First-principles data

According to r²SCAN+rVV10 shifted to the HSE06 gap, Ba2CdSe3 (space group Pnma) has a real part of the refractive index for E ∥ a at 589 nm of 2.54, a n (E ∥ b, λ = 589 nm) of 2.56 and a RI at 589 nm (along c) of 2.53.
At the r²SCAN+rVV10 shifted to the HSE06 gap level, C14H12CoN4O5 (space group C2/m) shows a theoretical absorption onset relative to the band gap of 0.16 eV, a direct-transition absorption onset at α = 10 × 10⁴ cm⁻¹ of 4.36 eV, a direct-transition absorption coefficient α(589 nm) of 0.00 per μm and an ideal solar conversion efficiency of a 0.5 micron thick PV cell without phonon-assisted absorption of 16.3 %.
According to HSE06, PdSnAs2 (space group C2/m) has a theoretical band gap in the presence of spin-orbit coupling of 0.00 eV.
According to r²SCAN+rVV10, C12H22Co5O14 (space group P-1) has an elastic stiffness C11 of 70.5 GPa, an elastic stiffness C12 of 30.9 GPa, an elastic stiffness C13 of 41.1 GPa, an elastic stiffness C22 of 55.6 GPa, an elastic stiffness C23 of 23.3 GPa and an elastic stiffness C33 of 137 GPa.
At the r²SCAN+rVV10 level, C16H16N4O (space group P-1) shows an electron effective mass mn* (density of states) of 4.7 mₑ, an effective conduction band density of states (300 K) of 2.6e+20 cm^-3, an energy of the next conduction band above the lowest one of 0.08 eV, a hole effective mass mh* of 9.1 mₑ, a density of states effective mass of holes of 9.1 mₑ and a valence band effective density of states Nv at 300 K of 6.9e+20 cm^-3.
At the r²SCAN level, Nb3Ni3Rh2 (space group Pmmm) shows a density of states at the Fermi level of 0.81 per eV per atom.
According to r²SCAN, KEuSiS4 (space group P21/m) has a mean Bader charge on potassium atoms of 0.86 e, a mean Bader charge on europium atoms of 1.79 e, a mean Bader charge on silicon atoms of 2.71 e and a mean Bader charge on sulfur atoms of -1.34 e.
According to r²SCAN, YMgPtZn (space group F-43m) has a density of states at the Fermi level of 0.50 per eV per atom.